Calculated properties

According to transition-state theory on PBEsol with r2SCAN+rVV10's prefactor, one adsorbed Ir atom at a B-type step (triangular microfacet) of Ir(111) with an alternating Ir–Cu step edge (remark: the same calculation in r2SCAN+rVV10 missed its lab check on barriers; the adatom is metastable, as it's lower once it enters or rearranges the surface; the added element's arrangement is assumed; the prefactor is assumed, and may be tenfold off) has a step-down rate per path via exchange with a step-edge atom at 25 °C of 260 s⁻¹, a step-down rate per path via exchange with a step-edge atom at 100 °C of 27000 s⁻¹, a step-down rate per path via exchange with a step-edge atom at 250 °C of 5.1e+06 s⁻¹ and a step-down rate per path via exchange with a step-edge atom at 400 °C of 9.4e+07 s⁻¹.

At the rev-vdW-DF2 level, the dissociation of adsorbed CH2C(O)CC(CH)O into adsorbed CH2C(O)CC(C)O and H on Mo(110) (remark: this method missed its lab check) shows an activation energy from the adsorbed reactant of 0.79 eV.

According to DD-PBE0 on HSE06 geometries, the nitrogen self-interstitial (N_i) in 2H-aluminum nitride (charge +1, spin 1, about Cs symmetry, nucleus: Al with 4 N at 1.87 to 1.90 Å, 4.46 Å from the atom with the most spin, mean of 2 alike) has an aluminum-27 nuclear quadrupole coupling eQV_zz/h of -2.79 MHz and an integrated spin magnetization in the atom's Voronoi volume of 0.003 electrons.

According to B2GP-PLYP-D3(BJ)//ωB97X-D3(BJ), the ionizing collision of an electron with a free MoO2S molecule producing MoO2 + S⁺ + 2e (remark: not checked against measurements) has a reaction threshold energy from thermochemistry at 0 K of 14.74 eV.

At the PBE0-D3(BJ)//ωB97X-D3(BJ) level, gaseous MoCp(CO)⁻ (quintet, anion of: carbonyl(cyclopentadienyl)molybdenum) (remark: the singlet is spin-contaminated, so the true gap may differ much; a ground state's spin is unsure) shows a singlet energy relative to the quintet (without ZPE) of 0.10 eV.

According to r²SCAN, an O atom (bonded to 1 In, 1 Ga and 1 Zn; to 2 In, 1 Ga and 1 Zn without the defect; 2.39 Å from the defect) at an O vacancy (charge +2; the missing O was bonded to 1 In, 1 Ga and 2 Zn; nearest metals Zn at 2.0 Å, Ga at 2.1 Å, Zn at 2.1 Å, In at 2.9 Å and Zn at 3.1 Å) in amorphous InGaZnO4 of low density (4.75 g/cm³) (remark: such values missed their lab check; a learned potential made the glass) has a ¹⁷O quadrupolar coupling constant C_Q of 5.45 MHz and an electric field gradient asymmetry parameter of 0.34.

According to RPBE//r2SCAN+rVV10, the ligand transfer O* + SF4 → O-SF3* + F*, which hands F to a top Si atom (originally bonded to 4 O) on amorphous SiO2 with 1.4 free OH per nm² (1.45 nm² cell) (remark: not checked against measurements; one patch of a glass that a learned potential made; other bonds change too; the site is in a strained three-membered ring; the surface is metastable, as it has a lower form) has a backward reaction barrier of 2.07 eV.

At the r²SCAN level, an H atom (neighbours In at 1.79 Å (which has 4 O), In at 2.02 Å (5 O); nearest O at 2.83 and 2.90 Å) at an O vacancy holding one H (charge -1; as H on metal; the missing O was bonded to 2 In and 1 Ga; nearest metals In at 1.8 Å, In at 2.2 Å, Ga at 2.9 Å, Ga at 3.2 Å and Ga at 3.2 Å) in a-InGaO (In:Ga = 2:1) (remark: such values missed their lab check, which had only other elements; a learned potential made the glass; it may ionize in a larger cell; metals trap two of the electrons, and in HSE06 such forms are almost never as stable as charge +1) shows a nuclear quadrupole coupling constant C_Q of ²H of 0.057 MHz and an electric field gradient asymmetry parameter of 0.32.

At the LAK level, fcc lead (r2SCAN structure) shows a ρ₀ × λ, isotropic constant electron mean free path of 8.28 ×10⁻¹⁶ Ω m².

According to r2SCAN+rVV10//rev-vdW-DF2, the reaction BO* → B* + O* on Si-terminated NiSi2(111) (remark: not checked against measurements) has a ΔrE for separately adsorbed species of 2.00 eV.

According to r²SCAN, the hydrogen-strontium pair (H_i–Sr_Hf) in monoclinic hafnium oxide (charge -1, C1 symmetry, atom: the defect's H, with 1 O, 1 Hf and 1 Sr as neighbours) has an on-site IFC along the stiffest principal axis (rest of the lattice fixed) of 45.6 eV/Å², a self-force constant along the middle principal axis with the rest of the lattice frozen of 2.67 eV/Å², a minimum principal value of the onsite force-constant tensor Φii (all other atoms clamped) of 1.53 eV/Å² and a harmonic ZPE(H) − ZPE(D) of 88 meV.

At the HSE06 level, O on C's site next to a vacancy of Si in 4H-SiC (P63mc) (in its lowest form at each charge) (remark: not checked against measurements) shows an Ω_rel for q = +1 with EF at the valence-band maximum of 0.7 Å^3, a charge-state +1 relaxation volume, Fermi level pinned to the conduction band edge of 1.0 Å^3, a dE_f/dε_∥ ((001) biaxial strain, tension positive, charge state +1, EF = E_VBM) of -78 meV/%, a lowest slope of formation energy vs. tensile strain among defect orientations, uniaxial stress along [100], charge +1, Fermi level at the valence band maximum of -61 meV/% and an upper limit over orientations of the formation energy vs. tensile strain slope, uniaxial stress along [100], charge +1, Fermi energy at the valence band edge of 29 meV/%.

At the r2SCAN+rVV10 level, one Pt adatom on free-standing monolayer h-BN with a tetravacancy (one N and its three neighbours removed) with O substituted at all 6 rim sites (remark: not checked against measurements) shows a through-sheet diffusion barrier from where the atom lands of 0.66 eV.

At the harmonic transition-state theory on rev-vdW-DF2 level, the surface reaction SiH3F* → SiH2F* + H* on the Si-terminated IrSi(011) surface (axes b < a < c) (remark: this method missed its lab check on barriers; it probably has a faster way to split; DFT didn't follow the whole path; the saddle is mainly another motion than the bond's breaking) shows a base-10 logarithm of the forward reaction rate constant in s⁻¹ at 200 °C of 12.1, a base-10 logarithm of the forward reaction rate constant in s⁻¹ at 300 °C of 12.1, a base-10 logarithm of the forward reaction rate constant in s⁻¹ at 400 °C of 12.1, a log10 of the backward rate constant in site⁻¹ s⁻¹ at 300 °C and unit coverages of -0.8 and a log10 of the probability of reaction per surface impingement from the gas at 300 °C of -0.6.

According to RPBE//rev-vdW-DF2, the reaction CH3NHCHC* → CH2NHCHC* + H* on Ni(111) (remark: not checked against measurements) has a ΔrE for separately adsorbed species of 0.25 eV.

According to RPBE, B solute at the Σ9(221)[1-10] STGB in fcc Rh (one solute atom per 0.87 nm²) (remark: only its sign in r2SCAN was checked against measurements) has a Rice-Wang change in cleavage work per impurity atom (negative when embrittling), impurity at its minimum-energy site on either cleaved surface of 0.48 eV.

At the r2SCAN+rVV10 level, the reaction SiH2* → Si* + H2(g) (elimination from an adsorbed fragment; the group's H leaves with one of its own H atoms) bridging neighbouring atoms of two dimers in one row (Ge and Ge) on otherwise H-terminated 1 ML Ge on Si(001)-(2×1) (2.36 nm² cell) shows a zero-point energy correction to the activation energy of -0.12 eV and a zero-point correction to ΔE_rxn, to the separated products of -0.15 eV.

At the ωB97M-V/C-PCM//B3LYP-D4 level, the acid hydrolysis of the Si–C bond in Si(CH2SiH3)2F-CH2SiH3 (a cluster model of SiC or SiCO) by H3O⁺ in aqueous solution (3 further explicit waters, etchant at 1 mol/L, direct path with no adduct) (remark: this method missed its lab check; probably too high, as the hydronium must stay beside the bond) shows a reactant-complex free energy at 25 °C, referenced to the free reactants of 51.1 kJ/mol, a Gibbs energy of the first transition state relative to the separated reactants (2 H transfers, 25 °C) of 175.1 kJ/mol, a ΔG (separated reactants → intermediate, bond uncleaved, T = 25 °C) of 163.4 kJ/mol and a ΔG(separated reactants → product complex) at 25 °C of -33.8 kJ/mol.

According to RPBE//rev-vdW-DF2, SiCl2SiCl3 adsorbed on Co-precovered (2.7 nm⁻²) Si-terminated CoSi2(111) (1.12 nm² cell) (remark: the same calculation in rev-vdW-DF2 missed its lab check on clean surfaces; an adsorbate has partly split) has a formation energy w.r.t. HCl(g) + SiH4(g) + H2(g) of -4.26 eV and a change in adsorption energy relative to the clean surface (positive = weaker binding) of -0.89 eV.

According to HSE06 on r2SCAN+rVV10 geometries, rock-salt ZnO with 4.17% Sc substitution and 2.08% compensating cation vacancies (both per cation site) (stress-free, one quasi-random Zn45Sc2O48 cell) (remark: this method missed its lab check) has a theoretical bandgap energy (counting any defect levels) of 2.85 eV.

According to r²SCAN, a Ga atom (bonded to 3 O; to 4 O without the defect; 1.34 Å from the defect) at an O vacancy holding one H (charge -1; as H on metal; the missing O was bonded to 1 In, 2 Ga and 1 Zn; nearest metals Ga at 1.3 Å, In at 1.7 Å, Zn at 2.7 Å, Ga at 3.1 Å and Zn at 3.3 Å) in amorphous oxide with a metal composition of In:Ga:Zn = 2:1:3 (remark: such values missed their lab check; a learned potential made the glass; metals trap two of the electrons, and in HSE06 such forms are almost never as stable as charge +1) has a C_Q (e²qQ/h) of ⁷¹Ga of 17.4 MHz and an electric field gradient asymmetry parameter of 0.85.

According to ωB97X-D3(BJ), gaseous GeH(SiH3)⁻ (doublet, anion of: hydrido(silyl)germanium) has a ZPE of 0.800 eV, a lowest harmonic wavenumber ν̃_min of 183 1/cm and a highest harmonic frequency ω_max of 2096 1/cm.

According to transition-state theory with Eckart tunneling on ωB97M-V//ωB97X-D3(BJ), the gas-phase abstraction SiH(N(CH3)2)3 + H → Si(N(CH3)2)3 + H2 (remark: part of the path wasn't followed, so the barrier may be higher) has a log10 of the bimolecular rate constant in cm³/(molecule·s) at 100 °C (high-pressure limit) of -11.7, a log10 of the bimolecular rate constant in cm³/(molecule·s) at 200 °C (high-pressure limit) of -11.3, a log10 of the bimolecular rate constant in cm³/(molecule·s) at 300 °C (high-pressure limit) of -11.0 and a log10 of the bimolecular rate constant in cm³/(molecule·s) at 400 °C (high-pressure limit) of -10.8.

At the optB88-vdW//r2SCAN+rVV10 level, the reaction HfCp(NMe2)3 → C11H22HfN3* + H* (by C-H scission; HfCp(NMe2)3 = (cyclopentadienyl)tris(dimethylamido)hafnium) at a full inhibitor layer of hexafluoroacetylacetone (enol) (bound by Hhfac → C5HO2F6* + ½ H2; 2.5 per nm²) on bare Ru(0001) (1.57 nm² cell) (remark: not checked against measurements; an unconfirmed saddle; the inhibitors move aside, over an unknown barrier) shows an apparent barrier (transition state vs. separated reactants) of -0.34 eV, an activation barrier relative to the adsorbed state of 0.71 eV and a shift of the transition-state energy by the inhibitor, inhibited less uninhibited surface, each at its best site of 1.84 eV.

At the r2SCAN+rVV10 level, a surface Ni atom (bonded to 6 Al and 4 Ni, and to F of the adsorbate; 0.2 Å below the adsorbate-free surface's top heavy atom; one of 2 alike) beside reacted SF4 (split into S (on Al and Ni), 2 × F (on Al and Ni) and 2 × F (on Al)) on clean NiAl(110) (coverage 1.08 per nm²) (remark: other products may be lower) shows a length of the shortest nickel–aluminum bond of 2.31 Å, a maximum bond distance r_max(Ni–Al) of 2.74 Å, a shortest Ni-Ni bond distance of 2.72 Å, an upper end of the Ni–Ni bond-length range of 2.99 Å and a Ni–F bond length to the adsorbate of 2.18 Å.

According to RPBE//rev-vdW-DF2, the reaction Cu(hfac)2* → Cu(CF3C(O)CC(CF3)O)(hfac)* + H* on Al-terminated θ-CuAl2(001) precovered with 3.8 CH3 per nm² (1.83 nm² cell, hfac: hexafluoroacetylacetonate) (remark: the surface itself rearranges; the search may have missed a lower arrangement of the layer) has an ETS − E(gas-phase reactant) of 1.26 eV.

According to transition-state theory on RPBE//r2SCAN+rVV10, the reaction N-Hf(NEtMe)3* + NH3 → N-Hf(NH2)(NEtMe)2* + HNEtMe (co-reactant's ligand exchange; following N-H* + Hf(NEtMe)4 → N-Hf(NEtMe)3* + HNEtMe; the grafted Hf is bonded to one NH and one NH2 of the surface) on β-Si3N4(0001) with 6.0 NH2 and 6.0 NH per nm² (1.50 nm² cell) (remark: r2SCAN+rVV10 missed its lab check on barriers) has a log10 of the rate constant in s⁻¹ from the adsorbed state at 300 °C of 3.9 and a log10 of the rate constant in s⁻¹ from the adsorbed state at 400 °C of 5.3.

At the scalar-relativistic r2SCAN level, a free pair of neutral sodium and bismuth atoms (lowest electronic state found, positive if the Bi end is positive) shows a dipole moment at R = 1.2 Å of -4.02 D, a dipole moment at R = 1.3 Å of -4.24 D, a dipole moment at R = 1.4 Å of -4.42 D, a dipole moment at R = 1.5 Å of -4.56 D, a dipole moment at R = 1.6 Å of -2.95 D and a dipole moment at R = 1.8 Å of -4.18 D.

At the r²SCAN level, the tin–vacancy pair (v_C–Sn_C) in cubic diamond (carbon) (charge -2) (remark: such values missed their lab check) shows an initial-state C 1s core-level binding-energy shift relative to the perfect crystal, averaged over 6 atoms 2.1 Å from the defect center of -3.61 eV and an initial-state C 1s core-level binding-energy shift relative to the perfect crystal, averaged over 10 atoms 2.7 Å from the defect center of -1.63 eV.

According to r²SCAN, vanadium replacing aluminum in α-alumina (R-3c, no. 167) has a QTAIM charge of the V atom with the defect in the +2 charge state of 2.39 e, a QTAIM charge of the V atom with the defect in the +1 charge state of 2.21 e, a QTAIM charge of the V atom with the defect in the 0 charge state of 1.92 e and a QTAIM charge of the V atom with the defect in the -1 charge state of 1.46 e.

At the rev-vdW-DF2 level, the reaction SiBr2I2* → SiBrI2* + Br* on Si-terminated tetragonal WSi2(112) (remark: this method missed its lab check) shows an ETS − E(gas-phase reactant) of -1.07 eV.

At the r2SCAN+rVV10 level, the band of the rock of AsH2 bonded to Ge (one mode per cell) at the reacting site after the step AsH3(g) + H* → AsH2* + H2(g) (at a surface Ge atom) on (111) surface of germanium covered by hydrogen atoms (1.2 nm² cell) (remark: the product may have lower forms) shows a harmonic wavenumber of 616 1/cm and a harmonic frequency ω of the deuterated analog (D for H) of 441 1/cm.